Simulation summary

MgPd4O8 (magnesium palladium oxide) [R-3m, no. 166], +1.2% shear strain between [11-20] and [1-100] | LDA | calculated bandgap 0.00 eV